First-principles data

Crystal, Space group, System, Theory, Remark, Result
TiN(001)/m-ZrO2(010)/TiN(001) (+5.5 O/nm²), -, added C atom (bonded to 5 Ti at 2.08 to 2.17 Å; in the electrode's outer plane) at C on N's site (in the electrode's outer plane) in a stack, r2SCAN ΔSCF, atoms' shifts narrowly missed their lab check; one small model of the interface; the oxide's binding energies are probably too high, "C 1s XPS peak position in binding energy (EF = 0, calibrated to one measured peak) 281.78 eV"
RuF4 adsorbed on the Al/Ru-terminated RuAl(110) surface, -, -, detailed balance with unit sticking on rev-vdW-DF2, "this method missed its lab check on binding energies; some starts fell apart, so it may be short-lived", log10 of the desorption rate constant in s⁻¹ at 200 °C -36.2; log10 of the desorption rate constant in s⁻¹ at 300 °C -26.7; log10 of the desorption rate constant in s⁻¹ at 400 °C -20.0
Ru on the Ni site at the Σ3 (111)[1-10] symmetric tilt grain boundary of CsCl-type NiAl, -, 7.04 solute atoms per nm², r2SCAN + Landauer transport, this method missed its lab check on pure metals' clean boundaries; may not be converged, excess specific resistance relative to the clean boundary 0.404 fΩ m²; resistance-area product 1.10 fΩ m²; 1 − T̄ (T̄ = mean electron transmission probability) 54.4 %; specific Landauer conductance (per unit area) 0.4931 ×10¹⁵ S/m²
O_C defect near the polar-face SiO2/4H-SiC interface, -, "4.2 Å into the 4H-SiC from interface 1, the Si face, (0001), of 4H-SiC against SiO2", TASK, one site in one model; shallow levels aren't counted, most stable defect charge state at the valence-band edge of 4H-SiC 2 e; stable charge state at the CBM of 4H-SiC 0.00 e
tungsten semicarbide, No. 162, "one excess Ta atom, having taken the site of one W, which it pushed off", DFT (r2SCAN), -, q_Bader(Ta) 1.44 e; Ta magnetic moment 0 μ_B; V_rel 18.7 Å³; shortest Ta-C interatomic distance 2.15 Å; shortest Ta-W interatomic distance 2.77 Å
"aqueous Ti(OH)3-OTi(OH)3 + H2SO4 reaction (Ti–O cleavage, TiO2 cluster model)", -, "3 further explicit waters, etchant at 1 mol/L, its parts already together, a path on which the metal first binds the new group", ωB97M-V/SMD//B3LYP-D4, "this method missed its lab check; no saddle was found, so a constrained structure stands in for it; includes the metal's uptake of water; the metal may hold too few waters; forms with a further bridge, which can be much lower, were left out", "ΔG‡(TS1) vs. separated reactants (Ti–O formation, 25 °C) -30.0 kJ mol⁻¹"
"Cl-covered Cu(111) (9.1 Cl nm⁻², added to the bare surface)", -, "one impact of a neutral 15 eV Ar atom, incident along the normal, aimed at a point 0.1 Å from the highest atom, which is Cl, on a line that passes 0.11 Å from Cl 1.6 Å above the top and 1.10 Å from Cu 0.4 Å below the top, slab at 0 K, depths below the host's highest atom, negative above it", r2SCAN molecular dynamics, "one trajectory, not a mean", instantaneous projectile kinetic energy (t = 1.3 fs) 15.01 eV; instantaneous projectile kinetic energy (t = 8.9 fs) 14.90 eV; instantaneous projectile kinetic energy (t = 16.7 fs) 13.95 eV; instantaneous projectile kinetic energy (t = 25.1 fs) 8.37 eV; instantaneous projectile kinetic energy (t = 29.5 fs) 4.10 eV; instantaneous projectile kinetic energy (t = 58.3 fs) 0.49 eV
amorphous In-Zn-O with In:Zn = 2:1, -, "In atom (bonded to 6 O; 3.91 Å from the defect) at two interstitial H from a split H2 (charge 0; as one H on metal and a hydroxyl; the metals nearest to either H are Zn at 1.8 Å, In at 2.0 Å, Zn at 2.5 Å, In at 2.6 Å and In at 2.6 Å)", DFT (r2SCAN), not checked against measurements; a learned potential made the glass; with the core hole its sign may differ, initial-state In 1s core-level binding energy shift relative to the In average in the defect-free film -0.28 eV; initial-state ΔBE(In 1s) vs. the same atom without the defect -0.10 eV
SiH3SiHSiH3 on the Si-terminated (110) surface of Mo3Si precovered with 7.4 Br/nm², -, 1.35 nm² cell, optB88-vdW//rev-vdW-DF2, "the same calculation in rev-vdW-DF2 missed its lab check on clean surfaces; the layer rearranges into a higher form than its reference, and a lower one may exist", E_form using SiH4 gas and H2 gas as references 0.66 eV
amorphous SiO2 with 4.1 OH per nm², -, "band of the scissor of CH2 bonded to C and N (mixed with the antisymmetric deformation of CH3 bonded to C; antisymmetric deformation of CH3 bonded to N; one mode per cell) at the reacting site before the step (O)2Hf(NEtMe)2* + H2O → (O)2Hf(NEtMe)(OH)* + HNEtMe (earlier: Hf(NEtMe)4 binds at O-H and loses NEtMe as HNEtMe, then the grafted group loses NEtMe as HNEtMe to another O-H), 1.5 nm² cell", DFT (PBEsol), "not checked against measurements; one small patch, and a learned potential made the glass", "integrated IR absorption intensity per cell, polarised along the surface normal 0.7 km/mol"
germanium, No. 227, "copper replacing germanium at the Shockley partial of 90° character, Burgers vector 1/6⟨112⟩, line along ⟨110⟩, glide plane (111), core structure: glide set, with the single-period reconstruction, one defect per 16.1 Å of line", DFT (r2SCAN), -, "distance between Cu and its closest neighboring atom at the core, charge -1 2.33 Å; q_Löwdin(Cu) at the dislocation core, defect charge q = -1 0.78 e; separation between the most favourable binding site and the centre of the dislocation core in charge state -1 1.5 Å; percentage excess in Voronoi volume, in the pristine core, at its preferred site in charge state -1 -0.6 %"
alpha-arsenic(III) selenide, -, "point defect Ni_i, with the pure elements as reservoirs", rev-vdW-DF2 with HSE06 band edges, a lower state may be missing; not checked against measurements, defect formation energy E^f for a mid-gap Fermi level 0.17 eV; stable charge state q at midgap EF 0.00 e
β-Si3N4(0001) with 6.0 NH2 and 6.0 NH per nm², -, "etch step (*N)2(*NH)Sn(NH2) + HCl(g) → (*N)2(*NH)SnCl + NH3(g) (HCl replacing NH2; Sn in place of the reacting Si atom), 1.50 nm² cell", HSE06-D3(BJ)//r2SCAN+rVV10, r2SCAN+rVV10 missed its lab check on barriers; a higher saddle may lie on the way; the saddle covers only a later part of the step, forward barrier from the starting geometry of the path 0.28 eV; transition-state energy minus the sum of the isolated reactant energies -0.82 eV
cubic lanthanum(III) oxide, -, point defect Ta_i, G₀W₀@r2SCAN + r2SCAN relaxation energies, "a lower state may be missing; spin-orbit coupling matters here, and is left out; less sure for a partly filled d or f shell; r2SCAN misplaces the host's 4f levels; an unsure finite-size correction; a charge may not be stable; the host's gap may be too narrow; not converged with the cell's size; not checked against measurements", trap level Et − Ev (+5/+4) 3.41 eV
amorphous Ga-Zn oxide (Ga:Zn = 2:1), -, "Ga atom (bonded to 4 O; 3.17 Å from the defect) at an O vacancy with one H 3.5 Å away (charge -1; as H on metal; the missing O was bonded to 2 Ga and 1 Zn; the metals nearest to the vacant site are Ga at 1.3 Å, Ga at 1.8 Å, Zn at 2.1 Å, Ga at 3.2 Å and Ga at 3.5 Å)", DFT (r2SCAN), "not checked against measurements; a learned potential made the glass; metals trap two of the electrons; without the cell's charged background, about 0.2 eV higher per unit of positive charge; with the core hole its sign may differ", initial-state Ga 1s core-level binding energy shift relative to the Ga average in the defect-free film 0.19 eV; initial-state ΔBE(Ga 1s) vs. the same atom without the defect -0.14 eV
HfO2, Pca21, "Sc on Hf's site next to a vacancy of O, charge +2, spin 1/2, on the O site with 3 Hf at a mean 2.10 Å, about C1 symmetry, nucleus: Sc with 6 O at 2.05 to 2.26 Å, part of the defect, 2.26 Å from the atom with the most spin", r2SCAN on HSE06 geometries, transition-metal guests' couplings missed their lab check; the electron may be partly the host's own, ⁴⁵Sc isotropic hfc constant -9.94 MHz; axial anisotropic part b of the scandium-45 hyperfine tensor (A∥ = a + 2b) 0.91 MHz